First-principles data

| Formula | System | Functional | Mean bond length from Fe to the ligand's ring N [Å] | Mean bond length from Fe to water [Å] | Number of hydrogen bonds donated to the outer waters | Number of hydrogen bonds accepted from the outer waters |
|---|---|---|---|---|---|---|
| [Fe(C3H4N2)3(H2O)3]³⁺ complex in water | octahedral, sextet, ligand bound by 3 ring N, protonated at ring N ×3; ligand, in any protonation state: imidazole | B3LYP-D4/C-PCM with 12 explicit outer waters | 2.089 | 2.059 | 7 | 0.00 |